crystal  space group  case  functional  average surface formation energy [J m⁻²]  mean tensile surface stress averaged over in-plane directions [N/m]
monoclinic Cu2CdSnTe3Se  Cm, No. 8  (0 1 0) face, CdSnTeSe-terminated, with Cu beneath and, on the other side, Cu-terminated, with 2 Te beneath  r2SCAN+rVV10  0.51  0.7
rhombohedral Sc4RhPt2Zn  R-3m, No. 166  (01-12) face, terminated by a half-occupied layer of RhZn, with 2 Sc beneath  r²SCAN  1.53  1.9
hexagonal MgAu2Ga  P6_3/mmc, No. 194  (10-10) face, MgAu2-terminated, with MgAu2 beneath and, on the other side, terminated by 2 Ga, with MgAu2 beneath  r²SCAN  1.04  0.8
lacunar spinel GaV4Se8  F-43m, No. 216  (1 1 1) face, V-terminated, with 3 Se beneath and, on the other side, Ga-terminated, with Se beneath  r²SCAN  0.52  -0.6
CaHg2  P6/mmm  (0001) surface, ending in Ca over 2 Hg and, on the other side, ending in 2 Hg over Ca  r²SCAN  0.67  0.0
monoclinic Ca3CuIrO6  C2/c, No. 15  (1 1 -1) face, Ca-terminated, with CaO2 beneath  r²SCAN  1.00  0.7
tetragonal MnIr4  I4/m, No. 87  (1 1 0) face, Mn-terminated, with Ir beneath and, on the other side, Ir-terminated, with Ir and Ir beneath  r²SCAN  2.94  2.3
TiCoNiIr  Pmmm  (100) surface, ending in TiNi over CoIr and, on the other side, ending in CoIr over TiNi  r²SCAN  2.86  1.8
cubic Laves phase EuPt2  -  (1 1 1) face, Pt-terminated, with Eu beneath and, on the other side, Eu-terminated, with 3 Pt beneath  r²SCAN  1.43  2.5
hexagonal Zr2Ta3Ir  P6_3/mmc, No. 194  (10-11) face, Ir-terminated, with Ta beneath and, on the other side, Ta-terminated, with Zr beneath  r²SCAN  2.70  2.3
rhombohedral Y4Rh9Ge5  R-3m, No. 166  (10-11) face, Y-terminated, with Rh, Y and Rh beneath and, on the other side, Rh-terminated, with Y beneath  r²SCAN  1.82  1.1
Ti2Rh  I4/mmm  (001) surface, ending in Rh over Ti and, on the other side, ending in Ti over Ti  r²SCAN  2.51  1.1
orthorhombic Cr3AlB4  Pmmm, No. 47  (1 0 0) face, terminated by 3 Cr, with AlB4 beneath and, on the other side, AlB4-terminated, with 3 Cr beneath  r²SCAN  3.02  0.2
cubic LaCu3Ru4O12  Im-3, No. 204  (1 0 0) face, LaCu3O4-terminated, with 2 O beneath and, on the other side, terminated by 2 O, with 2 O and 4 Ru beneath  r²SCAN  1.44  0.5
C40 TaSi2  P6_422, No. 181  (10-10) face, terminated by a half-occupied layer of Si, with Ta beneath and, on the other side, terminated by a half-occupied layer of Si, with Si beneath  r²SCAN  2.29  1.5
tetragonal Ba2PdGa10  I4/mmm, No. 139  (1 0 1) face, Ga-terminated, with Pd beneath and, on the other side, Ba-terminated, with Ga and Ga beneath  r²SCAN  0.82  1.2